We ran r²SCAN on the (110) surface of Pb₄Se₃Te (P4/mmm, no. 123) (12.4 Å thick) and found that its electron affinity is 3.46 eV.

We ran r²SCAN on a sheet of Mn2CoO6 (C2/m) (2 layers) (remark: not the ground state) and found that its electron affinity is 7.68 eV.

When a sheet of SbSeCl (P21/m) (3 layers) is calculated with HSE12s, the electron affinity is 4.99 eV.

When the (100) surface of tetragonal hafnium(IV) oxide (5.3 Å thick) is calculated with GGA-PBEsol, the electron affinity is 2.10 eV. Measurements on HfO2 (phase not stated) find an electron affinity of 2.5 eV.

When the (010) surface of MgLa2PtO6 (P21/c) (5.6 Å film) is calculated with EV93, the electron affinity is 4.00 eV.

We ran DFT-LDA on the (100) surface of Cs₂PbF₂Cl₂ (I4/mmm, no. 139) (12.2 Å thick) and found that its electron affinity is 1.97 eV.

We ran r²SCAN on the (100) surface of KLiZnTe₂ (I4̄m2, no. 119) (17.3 Å thick) and found that its electron affinity is 2.88 eV.

When the (11-20) surface of In2Ga2PSb3 (P3m1) (6.5 Å film) is calculated with HSE, the electron affinity is 4.17 eV.

We ran DFT-LDA on the (100) surface of K₃Na₂I₅ (Immm, no. 71) (9.5 Å thick) and found that its electron affinity is 2.59 eV.

When the (100) surface of Na₅H₄F (C2/m, no. 12) (9.7 Å thick) is calculated with MS-B86bl, the electron affinity is 1.56 eV.

When a film, in (112̄0) orientation, of KCuTe (thickness: approx. 11 Å, indexing: ordered cell, substitution: Rb for outermost K) is calculated with r²SCAN, the electron affinity is 2.11 eV.

When the (100) surface of Cu₂SiS₃ (Cmc2₁, no. 36) (10.8 Å thick) is calculated with HSEsol, the electron affinity is 3.22 eV.